Simulation summary

compound  space group  case  functional  result
GdGaO3  R3c  -  DFT-PBE  lowest optical phonon frequency at Γ (imaginary shown as negative) 108.6 cm^-1
Ta5NbN3  Cm  (001) plane strained biaxially by +2%  LAK  D(E) averaged from about 0.2 eV below to about 0.2 eV above EF 0.330 states/eV per atom
TaRu2Co  P4/mmm  -  DFT-PBEsol  directionally averaged resistivity–mean free path product 5.747 10⁻¹⁶ Ω m²; product of resistivity and electron mean free path in the ab plane 5.650 10⁻¹⁶ Ω m²; ρλ along the c-axis 5.952 10⁻¹⁶ Ω m²; Poisson's ratio from the Hill-averaged bulk and shear moduli 0.297; longitudinal wave velocity of the polycrystalline aggregate 5.920 km s⁻¹; transverse elastic wave velocity in the polycrystal 3.182 km s⁻¹
WSTe  -  nanosheet, in-plane strain: +1%, biaxial  PBE0@PBE  computed lowest direct band-gap energy E_dir 2.515 eV
LiGaO2  Pna2_1  -  DFT (LDA)  ΔHf -2.2 eV per atom
InGaP2  P3m1  -  PET-OMat-S+D3(BJ) (machine-learned potential)  average volume per atom 23 A^3/atom
AuBiCl4  C2/m  -  PBE+D3(BJ)  average volume per atom 29 A^3/atom
TiSi2O6  C2  -0.75% biaxial strain in the (001) plane  DFT-r2SCAN  computed energy gap 4.6 eV
Ga3Al2As5  R3m  -  DFT-PBE  lattice parameter a 4.059 Å; c-axis length 49.67 Å; mass per unit volume 4.483 g/cm3; mean nearest-neighbor separation 2.483 Å
CdZnS2  P3m1  -  DFT-r2SCAN  hole effective mass (harmonic mean over directions) 0.497 m₀
Ti2Sn3O10  Cmmm  [001]–[010] shear strain: +1.5%  HSE06+D3(BJ)  computed lowest direct band-gap energy E_dir 3.314 eV
Nd3Ni13C2  P6/mmm  -  DFT-PBE  lattice parameter a 5.043 Å; c-axis length 10.72 Å
NbMoPt6  P-6m2  ε = +2% along [0001], all other strain components zero  DFT-r2SCAN  mean nearest-neighbor separation 2.733 Å; shortest Pt nearest-neighbour distance 2.701 Å; maximum first-shell bond length around platinum 2.878 Å
PtCo5Si3  Amm2  -  PET-OMat-S (machine-learned potential)  arithmetic mean of the Voigt and Reuss shear moduli 67.62 GPa; Hill Young's modulus EH 180.9 GPa; Poisson's ratio from the Hill-averaged bulk and shear moduli 0.338; longitudinal wave velocity of the polycrystalline aggregate 5.596 km s⁻¹; transverse elastic wave velocity in the polycrystal 2.770 km s⁻¹; Debye characteristic temperature from elastic data 404.1 K
RuCo3Si8  Cmmm  -2.25% biaxial strain in the (001) plane, other dimensions held  MACE-MPA-0 (machine-learned potential)  energy relative to the unstrained structure 18.00 meV per atom; mean in-plane stress σ∥ (positive = tensile) -10.13 GPa
BeZn2O3  Imm2  -  MACE-MPA-0 (machine-learned potential)  average volume per atom 10 A^3/atom